DFT results

SnHfGe2O8 (P2); r²SCAN; theoretical density 7.454 g/cm³; mean NN distance 1.916 Å; lattice constant a 4.561 Å; unit cell dimension b 5.535 Å; c lattice constant 5.035 Å; angle β between the conventional lattice vectors a and c 90.54 degrees
NbWMoS6 (Cm); PET-OMat-S (machine-learned potential) (remark: doubtful: it includes the strain energy of another functional's geometry); ΔE_f -0.89 eV/atom
In2GaAlO6 (P-6m2), neutral In vacancy, 30-atom cell, from the pure elements; GGA-PBEsol (remark: doubtful); formation enthalpy 8.94 eV
L10 NiFe (P4/mmm), (110) surface, 5.2 Å film; GGA-PBEsol; magnetization M 1.78 μB/atom
ordered Cd0.5Zn0.5S0.5Se0.5 (P3m1), bromine dopant on a selenium site, 1 in 9; PET-OMAD-S (machine-learned potential); substitution energy -0.01 eV
Nb5CN4 (I4/m); SevenNet-0 (machine-learned potential); volume per atom 11.2 Å^3/atom
ScPO4 (I-4), (100) surface, 8.6 Å film; GGA-PBE; electron affinity χ 4.18 eV
ordered InP0.5Sb0.5(11-20) surface (P3m1), 8.9 Å film; HSE; electron affinity χ 3.74 eV
Al4B4N4AsP3 (P-6m2); PBE+D3(BJ); theoretical density 2.723 g/cm³; mean NN distance 1.830 Å; lattice constant a 6.363 Å; c lattice constant 6.523 Å; average distance d_avg from As to the 3 nearest atoms 1.896 Å; average distance d_avg from P to the 3 nearest atoms 1.818 Å
ordered Ge0.5Si0.5O2(100) surface (Cmmm), 12.3 Å film; r2SCAN+D3(BJ)-ATM; electron affinity χ 4.67 eV
Ga5P4As (Imm2), (100) surface, 7.9 Å film; DFT-LDA (remark: doubtful: it includes the strain energy of another functional's geometry); surface energy γ 0.94 J m-2
NaFeAs(100) surface (P4/nmm), 7.9 Å film; r²SCAN (remark: doubtful); near-Fermi-level density of states (DOS, window half-width ≈ 0.2 eV) 1.193 states/eV per atom